(11-20)-oriented Ag3Cu2Al2 surface (R3m, no. 160), 5.6 Å slab; DFT (PBEsol); specific surface energy: 1.20 J/m2
(100)-oriented Ti2BN surface (Cmcm, no. 63), 6.2 Å slab; DFT-LDA (remark: doubtful: it includes the strain energy of another functional's geometry); specific surface energy: 3.40 J/m2
(010)-oriented V4Rh surface (C2/m, no. 12), 8.3 Å slab; DFT (PBEsol); specific surface energy: 2.89 J/m2
(10-10)-oriented Cs3ClBr2 surface (P-3m1, no. 164), 4.3 Å slab; hybrid DFT (HSE06); specific surface energy: 0.18 J/m2
(110)-oriented Ca3AgIn2 surface (P4/mmm, no. 123), 5.2 Å slab; hybrid DFT (HSE06) (remark: doubtful: it includes the strain energy of another functional's geometry); specific surface energy: 0.60 J/m2
magnesium nitride (Mg3N2) (P63/mmc, no. 194), (10-10) surface plane, 12.0 Å slab; HSE12 (remark: doubtful: it includes the strain energy of another functional's geometry); specific surface energy: 1.41 J/m2
La2WN4 (Fddd), (001) surface, 6.6 Å film; hybrid DFT (HSE06); specific surface energy: 0.96 J/m2
(100)-oriented Fe2AlB2 surface (P4/mbm, no. 127), 8.3 Å slab; DFT (PBEsol); specific surface energy: 2.78 J/m2
(10-11)-oriented μ-phase Ta7Ni6 surface, 4.2 Å slab; DFT (r2SCAN); specific surface energy: 2.95 J/m2
(110)-oriented Mg2PtSn surface (P4/mmm, no. 123), 4.4 Å slab; DFT (r2SCAN); specific surface energy: 0.86 J/m2
(100)-oriented Hf2N2O surface (C2/m, no. 12), 11.1 Å slab; MACE-MPA-0 (machine-learned potential); specific surface energy: 1.54 J/m2
(100)-oriented TiPtAuCu surface (I-4m2, no. 119), 9.7 Å slab; r²SCAN+SOC (remark: doubtful: it includes the strain energy of another functional's geometry); specific surface energy: 1.94 J/m2
Ta3W2Ru (P4/mmm), (110) surface, 9.0 Å film; optB88-vdW (remark: doubtful: it includes the strain energy of another functional's geometry); specific surface energy: 3.01 J/m2
(010)-oriented Hf3NbCN2 surface (Imm2, no. 44), 11.3 Å slab; r²SCAN+SOC (remark: doubtful: it includes the strain energy of another functional's geometry); specific surface energy: 1.60 J/m2
(110)-oriented Au5AgZn4 surface (P4/mmm, no. 123), 8.6 Å slab; r²SCAN+SOC (remark: doubtful: it includes the strain energy of another functional's geometry); specific surface energy: 0.97 J/m2
(11-20)-oriented RuNi3Cu2 surface (P3m1, no. 156), 5.1 Å slab; hybrid DFT (HSE06) (remark: doubtful: it includes the strain energy of another functional's geometry); specific surface energy: 1.77 J/m2
(110)-oriented BaPdZnSb2 surface (P4/nmm, no. 129), 9.5 Å slab; DFT (PBEsol); specific surface energy: 0.71 J/m2
(11-20)-oriented InAlSb2 surface (R3m, no. 160), 6.7 Å slab; DFT (r2SCAN); specific surface energy: 0.55 J/m2
rock-salt ThN (Fm-3m), (001) surface, 15.4 Å film; r²SCAN+SOC (remark: doubtful: it includes the strain energy of another functional's geometry); specific surface energy: 1.25 J/m2
(001)-oriented LaCoGe2 surface (Cmcm, no. 63), 10.5 Å slab; DFT-LDA (remark: doubtful: it includes the strain energy of another functional's geometry); specific surface energy: 1.50 J/m2
(10-10)-oriented K4ZnSb2 surface (R-3m, no. 166), 6.9 Å slab; r²SCAN+D3(BJ); specific surface energy: 0.50 J/m2
(010)-oriented Cu2ZnSiO4 surface (C2/m, no. 12), 5.6 Å slab; r²SCAN+rVV10; specific surface energy: 0.78 J/m2
(110)-oriented Ti8Ir2Ga surface (C2/m, no. 12), 8.2 Å slab; DFT-LDA (remark: doubtful: it includes the strain energy of another functional's geometry); specific surface energy: 2.25 J/m2
(100)-oriented Co3Ni surface (Pmmn, no. 59), 6.0 Å slab; MEAM (force field); specific surface energy: 1.77 J/m2